Simulation summary

HSE06 predicts that silver zinc rhodium fluoride (AgZnRhF₆) [P-31c] has a calculated band-gap energy of 3.91 eV.

HSE06 predicts that intermetallic YPd₄Au₃ [Pmma] has a calculated band-gap energy of 0.00 eV.

HSE06 predicts that barium zinc zirconium telluride (Ba₂ZnZrTe₅) [Cmc2₁] has a calculated band-gap energy of 0.68 eV.

HSE06 gives NiTeS [Pmn2₁] a calculated band-gap energy of 0.75 eV.

HSE06 gives strontium calcium zinc nitride (SrCaZnN₂) [I4mm] a calculated band-gap energy of 1.70 eV.

r2SCAN predicts that intermetallic LaScIr [P4/nmm] has a calculated band-gap energy of 0.00 eV.

HSE06 gives Ac₂GeBr₂ [P-3m1] a calculated band-gap energy of 0.90 eV.

HSE06 gives brownmillerite-type GaMnSr₂O₅ a calculated band-gap energy of 2.88 eV.

HSE06 predicts that ordered Sn₀.₅Ge₀.₅Sb [R-3m] has a calculated band-gap energy of 0.00 eV.

r2SCAN predicts that intermetallic Ca₅Zn₂Al [I4/mcm] has a calculated band-gap energy of 0.00 eV.

r2SCAN gives intermetallic YFe₅Al₇ [Imm2] a calculated band-gap energy of 0.00 eV.

r2SCAN+rVV10 gives Rb2BrCl [R-3m] a calculated band-gap energy of 5.01 eV.

HSE06 predicts that rubidium indium uranium chloride (RbInUCl₆) [P-31c] has a calculated band-gap energy of 2.95 eV.

HSE06 predicts that tantalum ruthenium arsenide (TaRuAs) [F-43m] has a calculated band-gap energy of 1.33 eV.

HSE06 gives yttrium(III) chloride [C2/m] a calculated band-gap energy of 5.91 eV.

r2SCAN+rVV10 gives NaTl2IrCl6 [Fm-3m] a calculated band-gap energy of 1.97 eV.

HSE06 gives intermetallic Ba₅IrBi₂ [Pnma] a calculated band-gap energy of 0.00 eV.

HSE06 gives U₂O₂Cl₄F [Cmmm] a calculated band-gap energy of 1.32 eV.

HSE06 predicts that thallium cerium scandium sulfide (Tl₃Ce₂ScS₆) [C2/m] has a calculated band-gap energy of 2.08 eV.

r2SCAN gives vanadium aluminum tin carbide (V₄AlSnC₂) [P-6m2] a calculated band-gap energy of 0.00 eV.

HSE06 predicts that iron copper phosphide (FeCuP) [P4/nmm] has a calculated band-gap energy of 0.00 eV.

HSE06 gives rubidium thallium molybdenum oxide (RbTlMoO₄) [P2₁/m] a calculated band-gap energy of 4.13 eV.

HSE06 predicts that Sc2O2BrCl [Pmm2] has a calculated band-gap energy of 4.87 eV.

r2SCAN+rVV10 gives sodium barium neptunium selenide (Na₃Ba₂NpSe₆) [C2/m] a calculated band-gap energy of 0.71 eV.

HSE06 gives sodium lithium iridium oxide (Na₂LiIrO₄) [P2/m] a calculated band-gap energy of 2.14 eV.

HSE06 gives HgAg₂GeO₄ [Fmm2] a calculated band-gap energy of 0.87 eV.

HSE06 gives C₁₂H₁₂Br₂CuN₂ [C2/c] a calculated band-gap energy of 2.91 eV.

r2SCAN predicts that intermetallic NbPd₁₂Al₃ [P4/mmm] has a calculated band-gap energy of 0.00 eV.

HSE06 predicts that CsAlMo2O8 [P-3m1] has a calculated band-gap energy of 5.42 eV.

HSE06 predicts that sodium calcium uranium selenide (Na₃Ca₂USe₆) [C2/m] has a calculated band-gap energy of 2.35 eV.

r2SCAN gives CsPtHF₆ [C2] a calculated band-gap energy of 2.80 eV.

r2SCAN+rVV10 gives N₂H₁₀P₂O₈ [P2₁/c] a calculated band-gap energy of 6.52 eV.